Computed values

Compound & Symmetry & Method & Mean density of states in a window of roughly ±0.2 eV centred on E$_F$ [states/eV per atom] & Near-E$_F$ spin polarization [%] & Maximum local spin moment [Bohr magnetons] \\
\hline
Ni$_3$AgAl$_4$ & #160 & r²SCAN & 0.596 & -44.06 & 0.849 \\